DFT results

crystal  case  functional  remark  thermodynamic energy threshold E_thr at 0 K [eV]
gas-phase ion-pair formation e⁻ + Ru(CO)2(CNMe) → Ru(CO)2⁺ + CNMe⁻ (as loosely held pieces) + e⁻  CNMe: methyl isocyanide  B2GP-PLYP-D3(BJ)//ωB97X-D3(BJ)  not checked against measurements  10.01
gas-phase dissociative ionization e⁻ + Htriaz → (CH3)2CHNNNH⁺ + iPr + 2 e⁻  parent molecule: 1,3-diisopropyltriazene  PBE0-D3(BJ)//ωB97X-D3(BJ)  -  10.14
gas-phase reaction e + ZnBrI → ZnBr + I⁺ + 2e  -  PBE0-D3(BJ)//ωB97X-D3(BJ)  not checked against measurements  13.57
gas-phase dissociative ionization e⁻ + Si(NMe2)3(OiPr) → Si(NMe2)2(OiPr) + NMe2⁺ + 2 e⁻  -  ωB97M-V//ωB97X-D3(BJ)  not checked against measurements; a ground state's spin is unsure; the ion is taken intact, though it has a lower isomer  13.21
gas-phase negative ion formation via e⁻ + TeI2 → TeI + I⁻  -  ωB97M-V//ωB97X-D3(BJ)  not checked against measurements  -1.54
the gas-phase dissociative electron attachment e⁻ + Zr(OH)3 → Zr(OH)2⁻ + OH  -  PBE0-D3(BJ)//ωB97X-D3(BJ)  not checked against measurements  5.10
the gas-phase dissociative electron attachment e⁻ + c-C4F6 → C4F5 (SMILES F[C]1C(F)=C(F)C1(F)F) + F⁻  parent molecule: hexafluorocyclobutene  PBE0-D3(BJ)//ωB97X-D3(BJ)  not checked against measurements  1.57
gas-phase reaction e + MoCl2(OH) → MoCl(OH) + Cl⁺ + 2e  -  ωB97M-V//ωB97X-D3(BJ)  not checked against measurements  17.15
gas-phase ion-pair formation e⁻ + Rh(hfac)(C2H4) → Rh(C2H4)⁺ + hfac⁻ + e⁻  hfac: hexafluoroacetylacetonato  r2SCAN-D4//ωB97X-D3(BJ)  not checked against measurements  7.11
gas-phase EI fragmentation ReI3 + e⁻ → [ReI2]⁺ + I + 2e⁻  -  ωB97M-V//ωB97X-D3(BJ)  not checked against measurements  10.51
gas-phase negative ion formation via e⁻ + IrCl(CO)2 → Ir(CO)2 + Cl⁻  -  CCSD(T)//ωB97X-D3(BJ)  not checked against measurements  0.41
gas-phase dissociative electron attachment e⁻ + CoCp(C2H4)2 → CoCp(C2H4)⁻ + C2H4  -  ωB97M-V//ωB97X-D3(BJ)  not checked against measurements; the double hybrid and the other functionals disagree  -0.09